First-principles data

Y4CoCuS2 (Amm2), +1.5% biaxial strain in the (001) plane / SevenNet-0 (machine-learned potential) / volume per atom 21.5 Å³ per atom
Ru11Si5 (Pm-3m) / optB88-vdW / total magnetic moment per atom 0.14 μ_B/atom